Computed values

FeCr2Se4 [C2/m], (110) facet, 10.2 Å film; HSE; largest on-site spin moment: 3.367 μ_B
RbH4VO2F4 [C2/c]; r²SCAN; largest on-site spin moment: 1.627 μ_B